Calculated properties

Calculations on La$_2$YCuO$_5$ (P2$_1$/m, monoclinic) with r²SCAN yield an average volume per atom of 16.1 Å^3/atom.

Calculations on the (001) CrTeI surface (Pmmn, orthorhombic) with r2SCAN+rVV10 yield a work function φ of 5.55 eV.

With r²SCAN, we obtain for FeGaGe$_2$ (P$\bar{3}$m1, trigonal) a maximum on-site magnetic moment of 2.20 μ_B, a J$_s$ of 0.00 T, an abs(P(E$_F$)) of 0.00 % and a min(E$_{non}$-FM) − E$_{FM}$ of -23 meV per magnetic atom.

Calculations on MoTe (C2/m, monoclinic) with r²SCAN yield a density ρ of 6.63 g/cm³, a signed distance to the hull of all other phases (positive above) of -16 meV per atom, an E$_{coh}$ of 4.23 eV atom⁻¹ and a DOS at the Fermi level of 0.37 per eV per atom.

Calculations on Te$_2$S (P2$_1$, monoclinic) with r2SCAN+rVV10 yield a density ρ of 4.96 g/cm³, a signed distance to the hull of all other phases (positive above) of 22 meV per atom and an E$_{coh}$ of 2.67 eV atom⁻¹.

With r²SCAN, we obtain for Mo3B (P42/n) a magnetic moment per atom of 0.00 μ_B/atom.

With r2SCAN+U, we obtain for InTiO$_3$ (P6$_3$/mcm, hexagonal) a formation energy per atom of -2.61 eV atom⁻¹.

Calculations on the (10$\bar{1}$4) LaMoN$_3$ surface (R3c, rhombohedral) with r²SCAN (remark: may be polar) yield a surface energy of 2.10 J m-2.